DFT results

When Co2RhNiP2 [P-62m] (uniaxially strained by +1% along [0001]) is calculated with MACE-MPA-0 (machine-learned potential), the volume is 11.7 Å³ per atom.